Calculated properties

With r2SCAN meta-GGA, we obtain for Sr2FePtO6 in P21/c a heat of formation of -2.0 eV/atom.
Calculations on interstitial magnesium diffusion in ordered In0.5Ga0.5As in P-4m2 (ordered zinc-blende, +2 charge state) with r2SCAN meta-GGA yield a migration energy in the (0 0 1) plane of 0.87 eV and an upper bound for the barrier height of long-range 3-D migration of 0.94 eV.